Calculated properties

- Ru_4 cluster on the clean GaN(10-10) surface, minimum-energy configuration found, non-reacted with the surface: rev-vdW-DF2 (remark: the same calculation in r2SCAN+rVV10 missed its lab check; a larger cell may hold a lower, longer shape) energy gain per atom on clustering of isolated adatoms (positive if clustering is favorable) 1.61 eV, energy to remove one atom from the cluster as an isolated adatom 2.96 eV, formation energy per metal atom (reference: bulk metal) 2.24 eV, E_b = (E_slab + n E_atom − E_cluster/slab)/n 4.92 eV, dissociation energy into adsorbed 2-atom and 2-atom clusters 1.43 eV
- amorphous Si₃N₄ film surface with NH₂ and NH site densities of 4.3 and 4.3 nm⁻², respectively, WCl5 adsorbed on a full inhibitor layer of acetic acid (bound by AcOH + NH2* → C2H3O2* + NH3; 4.3 per nm²), supercell area 1.16 nm², p_gas = 10 Pa: transition-state theory on rev-vdW-DF2//r²SCAN+rVV10 (remark: not checked against measurements; one patch of a glass that a learned potential made; the slab has a lower form; with estimated vibrations) log10 of the equilibrium fractional coverage by the intact molecule at 400 °C, ignoring reactions -7.4
- gaseous ZnCl2(OH2), name: aquadichlorozinc: ωB97X-D3(BJ) Zn–Cl interatomic distance (central atom to ligand) 2.126 Å, internuclear separation R(Zn–O) 2.137 Å, ∠Cl–Zn–Cl 158 deg, θ_Cl-Zn-O 101 deg
- the reaction CH3C(O)NCH* → CH3C(O)NC* + H* on Cu(111): r²SCAN+rVV10//rev-vdW-DF2 (remark: the same calculation in rev-vdW-DF2 missed its lab check) activation barrier relative to the adsorbed reactant 0.87 eV
- α-Al₂O₃, Os_Al center, total magnetic moment 2 μB for q = +3 and 3 μB for q = +2: HSE06 + one-dimensional multiphonon theory (remark: the repulsion is overstated; such values missed their lab check badly, and real capture can be far faster) direct multiphonon-emission cross section for valence-band hole capture at 300 K, q = +2 3e-23 cm², direct multiphonon-emission cross section for valence-band hole capture at 450 K, q = +2 4.6e-22 cm², C_p (300 K, direct multiphonon capture, defect charge q = +2 before capture) 2.4e-16 cm³/s, E_a of the hole-capture cross-section σ_p(T) around 300 K (initial charge state q = +2) 0.18 eV
- SrTiO₃ [Pm-3m, #221], cubic perovskite, (001)[100] shear, remaining stress components relaxed: DFT (PBEsol) (remark: in r2SCAN the structure is unstable, or nearly so, even before it's strained) shear component of the Cauchy stress at an imposed shear strain of 21% 24.5 GPa, shear component of the Cauchy stress at an imposed shear strain of 24.5% 27.8 GPa, shear component of the Cauchy stress at an imposed shear strain of 28% 30.1 GPa, shear component of the Cauchy stress at an imposed shear strain of 31.5% 30.9 GPa, shear component of the Cauchy stress at an imposed shear strain of 35% 30.2 GPa
- hexagonal 4H-BaSnO₃, unstressed P31c structure: HSE06 on r²SCAN+rVV10 geometries (remark: not checked against measurements; the 4H hexagonal cell's phonons weren't tested) theoretical band gap 3.75 eV
- C–H bond cleavage in chemisorbed CH, leaving C and H adatoms on Mo(110): optB88-vdW//rev-vdW-DF2 (remark: not checked against measurements) reaction energy E_rxn, non-interacting separate adsorbates 0.04 eV